Simulation summary

compound; case; functional; remark; result
fluorinated (-111) surface of monoclinic HfO2 with 18.3 F atoms per nm²; "O atom (bonded to H and C; donating an H bond to F) of intact adsorbed HCOOH, 0.76 nm⁻² coverage"; r2SCAN ΔSCF on r2SCAN+rVV10 geometries; "not checked against measurements; the surface is metastable, as it has a lower form; a bond of the surface opens"; "O 1s binding energy shift relative to O bonded to H and C in gas-phase HCOOH 0.22 eV; initial-state part of the O 1s shift (relative to O bonded to H and C in gaseous HCOOH) 1.73 eV; final-state (screening) part of the O 1s shift (relative to O bonded to H and C in gaseous HCOOH) -1.51 eV"
a shorted capacitor of wurtzite AlN (0001) between Rh(110) electrodes; 8 cation planes thick, fcc Rh strained to fit the film, abrupt single-domain model, at the interface that the polarization points away from; r2SCAN+rVV10; not checked against measurements; "out-of-plane separation Δz between the film's outermost cations and the electrode's terminating plane 2.42 Å; buckling of the interfacial electrode plane 0.18 Å; Bader charge per unit area of the electrode half nearer the interface 1.90 e/nm²; ⟨q_Bader⟩ of the film's outermost N atoms -2.03 e; largest outward offset of the film's N from its terminal cation layer 0.57 Å"
Σ3 (441)/(225)[1-10] asymmetric tilt boundary in a diamond-cubic Si bicrystal; -; HSE; not checked against measurements; work of separation 2.98 J/m^2
β-Si3N4(0001) (NH2: 6.0 nm⁻², NH: 6.0 nm⁻²); "etch step (*N)2(*NH)GeF + HF(g) → (*N)2GeF2···*NH2 (HF adding across the Ge-N back bond (to *NH); Ge in place of the reacting Si atom), simulation box with 1.50 nm² in-plane area"; r2SCAN+rVV10; -; "ZPE correction to Ea (adsorbed state → TS) 0.03 eV; ZPE correction to the transition-state energy relative to the separated reactants 0.09 eV; ΔZPE for reactant adsorption 0.06 eV; ΔZPE_rxn (separated reactants → product) 0.14 eV"